First-principles data

Ti2N (P42/mnm), Sb diffusion by exchange with a vacancy, substituting for Ti, as a complex with a vacant Ti site; PBEsol on r2SCAN geometries (remark: not checked against measurements; may not be converged with the cell's size; the host rearranges differently round the pair and the lone vacancy); impurity–vacancy binding energy (positive if attractive): 2.28 eV